Calculated properties

GGA-PBEsol run on Ca2PbTe3 [P-3m1] finished: V/N = 32 Å³ per atom
LDA run on Al4As2PSb [R3m], pressure: 6 GPa finished: V/N = 22 Å³ per atom
GGA-PBEsol run on LaAuZn2Ge [I4mm] finished: V/N = 20 Å³ per atom
HSE12s run on AgCs2F5 [P4/mmm] finished: V/N = 23 Å³ per atom